Calculations on the gas-phase abstraction Sc(acac)3 + OH → Sc(CH3C(O)CHC(CH2)O)(acac)2 + H2O (acac: acetylacetonate) with ωB97M-V//ωB97X-D3(BJ) (remark: this method missed its lab check on transition metals' reaction enthalpies) yield a Δ_rH(298 K) of -95.0 kJ/mol, a reaction free energy ΔG at 100 °C and 1 bar of -101.9 kJ/mol, a reaction free energy ΔG at 200 °C and 1 bar of -104.0 kJ/mol, a reaction free energy ΔG at 300 °C and 1 bar of -106.2 kJ/mol and a reaction free energy ΔG at 400 °C and 1 bar of -108.4 kJ/mol.
With PBE0-D3(BJ)//ωB97X-D3(BJ), we obtain for MoF6 + PH3 → Mo(PH2)F5 + HF (gas-phase protonolysis) (remark: the same calculation in ωB97M-V missed its lab check on transition metals' reaction enthalpies) a Δ_rH(298 K) of 75.3 kJ/mol.
With CCSD(T)//ωB97X-D3(BJ), we obtain for the exchange reaction ZrH3Cl(g) + SiH4(g) → ZrH4(g) + SiH3Cl(g) (remark: not checked against measurements) a Δ_rH(298 K) of 144.3 kJ/mol.
With PBE0-D3(BJ)//ωB97X-D3(BJ), we obtain for the gas-phase protolysis Ru(C2H5)Cp(CO)2 + PH3 → Ru(PH2)Cp(CO)2 + C2H6 (remark: the same calculation in ωB97M-V missed its lab check on transition metals' reaction enthalpies) a Δ_rH(298 K) of -98.6 kJ/mol.
With CCSD(T)//ωB97X-D3(BJ), we obtain for the gas-phase oxidative-addition pathway from RuCl2(CO)2 + HI to RuHCl2I(CO)2 (remark: the same calculation in ωB97M-V missed its lab check on transition metals' reaction enthalpies) a Δ_rH(298 K) of -7.9 kJ/mol.
With CCSD(T)//ωB97X-D3(BJ), we obtain for the gas-phase oxidative-addition pathway from Ni(CO)3 + HF to NiHF(CO)3 (remark: the same calculation in ωB97M-V missed its lab check on transition metals' reaction enthalpies; a large T1 diagnostic; the path may end in a higher isomer of the product) a Δ_rH(298 K) of 81.6 kJ/mol.
With r2SCAN-D4//ωB97X-D3(BJ), we obtain for the vapor-phase conversion of RhF6 and SiCl3 into RhF5 and SiCl3F by an abstraction mechanism (remark: the same calculation in ωB97M-V missed its lab check on transition metals' reaction enthalpies) a Δ_rH(298 K) of -361.5 kJ/mol.
Calculations on the gas-phase protolysis RuCp2 + CH3CH2OH → Ru(CH3CH2O)Cp + CpH with PW6B95-D3(BJ)//ωB97X-D3(BJ) (remark: the same calculation in ωB97M-V missed its lab check on transition metals' reaction enthalpies) yield a Δ_rH(298 K) of 253.9 kJ/mol.
Calculations on Sn(OH)2Cl2 + H2O → Sn(OH)3Cl + HCl (gas-phase protonolysis) with PW6B95-D3(BJ)//ωB97X-D3(BJ) yield a Δ_rH(298 K) of 58.5 kJ/mol.
Calculations on the gas-phase abstraction Si(CH3)3(N(CH3)2) + F → Si(CH3)3(N(CH2)(CH3)) + HF with ωB97M-V//ωB97X-D3(BJ) yield a Δ_rH(298 K) of -183.4 kJ/mol, a reaction free energy ΔG at 100 °C and 1 bar of -193.0 kJ/mol, a reaction free energy ΔG at 200 °C and 1 bar of -195.8 kJ/mol, a reaction free energy ΔG at 300 °C and 1 bar of -198.8 kJ/mol and a reaction free energy ΔG at 400 °C and 1 bar of -201.8 kJ/mol.
With CCSD(T)//ωB97X-D3(BJ), we obtain for the gas-phase ligand exchange B(CH3)3 + Si(CH3)3(N(CH3)2) → B(CH3)2(N(CH3)2) + Si(CH3)4 (remark: not checked against measurements) a Δ_rH(298 K) of -76.1 kJ/mol.
Calculations on SiH2Cl2 + PH3 → PH2SiH2Cl + HCl (gas-phase protonolysis) with CCSD(T)//ωB97X-D3(BJ) yield a Δ_rH(298 K) of 72.9 kJ/mol.
With PBE0-D3(BJ)//ωB97X-D3(BJ), we obtain for the gas-phase abstraction Rh(MeCp)(chd) + Br → Rh(cyclo[CH2CHCHCHCHCH])(MeCp) + HBr (chd: 1,3-cyclohexadiene) (remark: the same calculation in ωB97M-V missed its lab check on transition metals' reaction enthalpies) a Δ_rH(298 K) of -22.0 kJ/mol.
With PW6B95-D3(BJ)//ωB97X-D3(BJ), we obtain for the gas-phase protolysis ZrCl4 + HBr → ZrBrCl3 + HCl (remark: the same calculation in ωB97M-V missed its lab check on transition metals' reaction enthalpies) a Δ_rH(298 K) of -0.2 kJ/mol.
Calculations on the gas-phase abstraction pathway from IrH(CO)4 + Cl to Ir(CO)4 + HCl with ωB97M-V//ωB97X-D3(BJ) (remark: this method missed its lab check on transition metals' reaction enthalpies; strong spin-orbit coupling is left out) yield a Δ_rH(298 K) of -118.5 kJ/mol, a reaction free energy ΔG at 100 °C and 1 bar of -126.4 kJ/mol, a reaction free energy ΔG at 200 °C and 1 bar of -128.4 kJ/mol, a reaction free energy ΔG at 300 °C and 1 bar of -130.3 kJ/mol and a reaction free energy ΔG at 400 °C and 1 bar of -132.1 kJ/mol.
Calculations on Ti(CH3)(NH2)Cl2 + NH3 → Ti(CH3)(NH2)2Cl + HCl (gas-phase protonolysis) with PBE0-D3(BJ)//ωB97X-D3(BJ) (remark: the same calculation in ωB97M-V missed its lab check on transition metals' reaction enthalpies) yield a Δ_rH(298 K) of 85.3 kJ/mol.